Computed values

| compound | symmetry | functional | net magnetization [μ_B/atom] |
|---|---|---|---|
| Mo₃₆Se₄₃ (molybdenum selenide) | P3 | r²SCAN | 0.00 |
| CuPS3 | P42/mnm | r2SCAN+rVV10 | 0.00 |
| Pb₂Si₂O₇ | C2 | r²SCAN | 0.00 |
| NaNi17CuIn36Sn5 | P1 | r²SCAN | 0.00 |
| GaSi₃C₃N | Pm | r²SCAN | 0.00 |
| KNbN2 | Pbca | r²SCAN | 0.00 |
| YLa₃TlNa₃Se₈ | R3̄m | r²SCAN | 0.00 |
| La-Ni compound LaNi₂ | P6/mmm | r²SCAN | 0.00 |
| SrLuScGa2OS6 | P312 | r2SCAN+rVV10 | 0.00 |
| TaGeSb | P4/nmm | revTPSS | 0.00 |
| CuAlI₄ (copper aluminum iodide) | I4̄ | HSE | 0.00 |
| AlMg₂Y₃Si₂O₁₂ garnet | I4₁/acd | r²SCAN | 0.00 |
| Ti₂GeO₆ | Cc | r²SCAN | 0.00 |
| YPbGe₂ (yttrium lead germanide) | Cmcm | LDA | 0.00 |
| Y₈Ga₁₅Sb (yttrium gallium antimonide) | P3m1 | r²SCAN | 0.00 |
| Cd₂BeSe₃ (cadmium beryllium selenide) | Cmc2₁ | r2SCAN+rVV10 | 0.00 |